First-principles data

| Crystal | Symmetry | Case | Method | Remark | Result |
|---|---|---|---|---|---|
| MoIr3 | P63/mmc | Ag substituting for Ir, 1 in 18 | DFT-LDA | doubtful: it includes the strain energy of another functional's geometry | ΔE_sub 2.13 eV |
| As1 Cu3 S4 | #215 | - | DFT (PBEsol) | - | density of states within about 0.4 eV of the Fermi energy 0.370 states/eV per atom |
| Pt1 Ru1(11-20) slab | #187 | 8.2 Å slab | DFT-LDA | doubtful: it includes the strain energy of another functional's geometry | E_surf 2.82 J/m^2 |
| HfPtPd2 | Cmcm | - | PET-MAD-S 1.6 (machine-learned potential) | - | frequency of the lowest Γ-point optical mode (negative values denote imaginary frequencies) 78.73 1/cm |